Simulation summary

crystal	symmetry	system	method	result
Ra2BaTiO5	P4/mmm	-	r²SCAN	area-weighted mean surface energy from the Wulff construction 0.53 J m-2; surface area fraction of the dominant form on the equilibrium crystal shape 48 %; flatness of the minimum-surface-energy crystal shape 1.8; elongation of the Wulff shape 1; degree of sphericity of the equilibrium crystal habit 0.82; nanoparticle formation energy (size 5 nm) -2.963 eV per atom
S1 Te1 Th1	Pnma	-	r2SCAN+rVV10	area-weighted mean surface energy from the Wulff construction 0.84 J m-2; surface area fraction of the dominant form on the equilibrium crystal shape 31 %; flatness of the minimum-surface-energy crystal shape 1; elongation of the Wulff shape 1.13; nanoparticle formation energy (size 5 nm) -1.800 eV per atom
hafnium(IV) nitride	C2/m	-	r²SCAN	area-weighted mean surface energy from the Wulff construction 1.40 J m-2; surface area fraction of the dominant form on the equilibrium crystal shape 47 %; flatness of the minimum-surface-energy crystal shape 1.16; elongation of the Wulff shape 1.11; degree of sphericity of the equilibrium crystal habit 0.85; nanoparticle formation energy (size 5 nm) -1.712 eV per atom
NpOSe	P4/nmm	-	r²SCAN	area-weighted mean surface energy from the Wulff construction 0.60 J m-2; surface area fraction of the dominant form on the equilibrium crystal shape 62 %; elongation of the Wulff shape 1
Hg2 N4 Zr5	R$\bar{3}$m	-	r²SCAN	area-weighted mean surface energy from the Wulff construction 1.14 J m-2; surface area fraction of the dominant form on the equilibrium crystal shape 40 %; flatness of the minimum-surface-energy crystal shape 1.76; nanoparticle formation energy (size 5 nm) -1.294 eV per atom
tetragonal yttrium oxychloride	P4/nmm	face: (0 0 1)	r²SCAN	area-weighted mean surface energy from the Wulff construction 0.37 J m-2; surface area fraction of the dominant form on the equilibrium crystal shape 68 %; flatness of the minimum-surface-energy crystal shape 5.09; elongation of the Wulff shape 1; degree of sphericity of the equilibrium crystal habit 0.62; nanoparticle formation energy (size 5 nm) -3.348 eV per atom
SrUO4	R-3m	-	r²SCAN	area-weighted mean surface energy from the Wulff construction 0.70 J m-2; surface area fraction of the dominant form on the equilibrium crystal shape 93 %; flatness of the minimum-surface-energy crystal shape 1; elongation of the Wulff shape 1.8; degree of sphericity of the equilibrium crystal habit 0.79; nanoparticle formation energy (size 5 nm) -3.360 eV per atom
N2 Na1 V1	P4/nmm	-	r²SCAN	area-weighted mean surface energy from the Wulff construction 0.70 J m-2; surface area fraction of the dominant form on the equilibrium crystal shape 50 %; flatness of the minimum-surface-energy crystal shape 2.6; elongation of the Wulff shape 1; degree of sphericity of the equilibrium crystal habit 0.79; nanoparticle formation energy (size 5 nm) -0.821 eV per atom
P2 S6 Th1	P4$_2$/m	-	r²SCAN	area-weighted mean surface energy from the Wulff construction 0.33 J m-2; surface area fraction of the dominant form on the equilibrium crystal shape 58 %; flatness of the minimum-surface-energy crystal shape 1; elongation of the Wulff shape 1.44; degree of sphericity of the equilibrium crystal habit 0.90; nanoparticle formation energy (size 5 nm) -0.929 eV per atom
Ba2 O5 U1	Pnma	-	r²SCAN	area-weighted mean surface energy from the Wulff construction 0.71 J m-2; surface area fraction of the dominant form on the equilibrium crystal shape 24 %; flatness of the minimum-surface-energy crystal shape 1.04; elongation of the Wulff shape 1.15; degree of sphericity of the equilibrium crystal habit 0.92; nanoparticle formation energy (size 5 nm) -3.229 eV per atom
NaCl-type neptunium monosulfide	-	-	r²SCAN	area-weighted mean surface energy from the Wulff construction 0.65 J m-2; flatness of the minimum-surface-energy crystal shape 1; elongation of the Wulff shape 1
CaY2CF4	R-3m	-	r²SCAN	area-weighted mean surface energy from the Wulff construction 0.60 J m-2; surface area fraction of the dominant form on the equilibrium crystal shape 53 %; flatness of the minimum-surface-energy crystal shape 2.04; elongation of the Wulff shape 1; degree of sphericity of the equilibrium crystal habit 0.78; nanoparticle formation energy (size 5 nm) -3.189 eV per atom
post-perovskite sodium zinc fluoride	Cmcm	-	r²SCAN	area-weighted mean surface energy from the Wulff construction 0.53 J m-2; flatness of the minimum-surface-energy crystal shape 1.02; elongation of the Wulff shape 1.16; nanoparticle formation energy (size 5 nm) -2.706 eV per atom
tetragonal ZrOS	P4/nmm	-	r²SCAN	area-weighted mean surface energy from the Wulff construction 0.74 J m-2; surface area fraction of the dominant form on the equilibrium crystal shape 50 %; flatness of the minimum-surface-energy crystal shape 2; elongation of the Wulff shape 1; degree of sphericity of the equilibrium crystal habit 0.80; nanoparticle formation energy (size 5 nm) -2.672 eV per atom
Y2O2BrCl	P4mm	face: (0 0 1)	r2SCAN+rVV10	area-weighted mean surface energy from the Wulff construction 0.44 J m-2; surface area fraction of the dominant form on the equilibrium crystal shape 71 %; flatness of the minimum-surface-energy crystal shape 5.46; elongation of the Wulff shape 1; degree of sphericity of the equilibrium crystal habit 0.60; nanoparticle formation energy (size 5 nm) -3.278 eV per atom
F2 S1 Th1	Pmmn	-	r²SCAN	area-weighted mean surface energy from the Wulff construction 0.67 J m-2; surface area fraction of the dominant form on the equilibrium crystal shape 48 %; flatness of the minimum-surface-energy crystal shape 1.2; elongation of the Wulff shape 1.16; degree of sphericity of the equilibrium crystal habit 0.88; nanoparticle formation energy (size 5 nm) -3.574 eV per atom
AgMo6S8	R-3	-	r²SCAN	area-weighted mean surface energy from the Wulff construction 0.52 J m-2; surface area fraction of the dominant form on the equilibrium crystal shape 69 %; flatness of the minimum-surface-energy crystal shape 1; elongation of the Wulff shape 1.07; degree of sphericity of the equilibrium crystal habit 0.88; nanoparticle formation energy (size 5 nm) -0.670 eV per atom
Ca1 F5 Rh1	C2/c	-	r²SCAN	area-weighted mean surface energy from the Wulff construction 0.65 J m-2; flatness of the minimum-surface-energy crystal shape 1.29; elongation of the Wulff shape 1.26; nanoparticle formation energy (size 5 nm) -2.732 eV per atom
O5 P2 Pr4 Zn2	Cmce	-	r²SCAN	area-weighted mean surface energy from the Wulff construction 0.61 J m-2; surface area fraction of the dominant form on the equilibrium crystal shape 69 %; elongation of the Wulff shape 1.08
C1 Ca1 F4 Sm2	R$\bar{3}$m	-	r²SCAN	area-weighted mean surface energy from the Wulff construction 0.60 J m-2; surface area fraction of the dominant form on the equilibrium crystal shape 58 %; flatness of the minimum-surface-energy crystal shape 1.77; elongation of the Wulff shape 1; degree of sphericity of the equilibrium crystal habit 0.80; nanoparticle formation energy (size 5 nm) -3.145 eV per atom
La1 Li1 O6 Ti2	Cmcm	-	r²SCAN	area-weighted mean surface energy from the Wulff construction 1.00 J m-2; surface area fraction of the dominant form on the equilibrium crystal shape 28 %; flatness of the minimum-surface-energy crystal shape 1.18; elongation of the Wulff shape 1.12; degree of sphericity of the equilibrium crystal habit 0.91; nanoparticle formation energy (size 5 nm) -3.240 eV per atom
Ti$_2$CH	P3m1	face: (0 0 1)	r²SCAN	area-weighted mean surface energy from the Wulff construction 1.81 J m-2; surface area fraction of the dominant form on the equilibrium crystal shape 68 %; flatness of the minimum-surface-energy crystal shape 1.37; elongation of the Wulff shape 1; degree of sphericity of the equilibrium crystal habit 0.84; nanoparticle formation energy (size 5 nm) -0.629 eV per atom
high-temperature tetragonal niobium oxyphosphate	-	-	PBEsol	area-weighted mean surface energy from the Wulff construction 0.67 J m-2; surface area fraction of the dominant form on the equilibrium crystal shape 60 %; flatness of the minimum-surface-energy crystal shape 3.52; elongation of the Wulff shape 1; nanoparticle formation energy (size 5 nm) -2.449 eV per atom
Ti3Hg2C2	R-3m	-	r²SCAN	area-weighted mean surface energy from the Wulff construction 1.29 J m-2; surface area fraction of the dominant form on the equilibrium crystal shape 33 %; flatness of the minimum-surface-energy crystal shape 1.58; elongation of the Wulff shape 1; degree of sphericity of the equilibrium crystal habit 0.84; nanoparticle formation energy (size 5 nm) -0.541 eV per atom
antifluorite lithium sulfide	-	-	r²SCAN	area-weighted mean surface energy from the Wulff construction 0.39 J m-2; surface area fraction of the dominant form on the equilibrium crystal shape 100 %; flatness of the minimum-surface-energy crystal shape 1; elongation of the Wulff shape 1; degree of sphericity of the equilibrium crystal habit 0.85; nanoparticle formation energy (size 5 nm) -1.458 eV per atom
Ni6SnTe2	I4mm	-	r²SCAN	area-weighted mean surface energy from the Wulff construction 0.71 J m-2; surface area fraction of the dominant form on the equilibrium crystal shape 57 %; flatness of the minimum-surface-energy crystal shape 2.88; elongation of the Wulff shape 1; degree of sphericity of the equilibrium crystal habit 0.77; nanoparticle formation energy (size 5 nm) -0.041 eV per atom
Cd4 S3 Te1	P$\bar{4}$3m	-	r2SCAN+rVV10	area-weighted mean surface energy from the Wulff construction 0.48 J m-2; surface area fraction of the dominant form on the equilibrium crystal shape 96 %; flatness of the minimum-surface-energy crystal shape 1; elongation of the Wulff shape 1; degree of sphericity of the equilibrium crystal habit 0.92; nanoparticle formation energy (size 5 nm) -0.580 eV per atom
Ga1 O3 Tm1	P$\bar{3}$c1	-	r²SCAN	area-weighted mean surface energy from the Wulff construction 1.30 J m-2; surface area fraction of the dominant form on the equilibrium crystal shape 51 %; flatness of the minimum-surface-energy crystal shape 1; nanoparticle formation energy (size 5 nm) -2.935 eV per atom
C3 Ga1 Sr1	P6/mmm	-	r²SCAN	area-weighted mean surface energy from the Wulff construction 1.03 J m-2; surface area fraction of the dominant form on the equilibrium crystal shape 50 %; flatness of the minimum-surface-energy crystal shape 3.18; elongation of the Wulff shape 1; degree of sphericity of the equilibrium crystal habit 0.77; nanoparticle formation energy (size 5 nm) -0.136 eV per atom
NiAs-type barium oxide	P6$_3$/mmc	-	r²SCAN	area-weighted mean surface energy from the Wulff construction 0.67 J m-2; surface area fraction of the dominant form on the equilibrium crystal shape 42 %; flatness of the minimum-surface-energy crystal shape 1; elongation of the Wulff shape 1; degree of sphericity of the equilibrium crystal habit 0.95; nanoparticle formation energy (size 5 nm) -2.635 eV per atom
rhombohedral aluminum carbide	-	-	r²SCAN	area-weighted mean surface energy from the Wulff construction 1.47 J m-2; surface area fraction of the dominant form on the equilibrium crystal shape 60 %; flatness of the minimum-surface-energy crystal shape 1.24; elongation of the Wulff shape 1; degree of sphericity of the equilibrium crystal habit 0.84; nanoparticle formation energy (size 5 nm) -0.069 eV per atom
Mo2 S2 Sb1	P2$_1$/m	-	r²SCAN	area-weighted mean surface energy from the Wulff construction 0.66 J m-2; surface area fraction of the dominant form on the equilibrium crystal shape 49 %; flatness of the minimum-surface-energy crystal shape 1.87; elongation of the Wulff shape 1.2; degree of sphericity of the equilibrium crystal habit 0.80; nanoparticle formation energy (size 5 nm) -0.488 eV per atom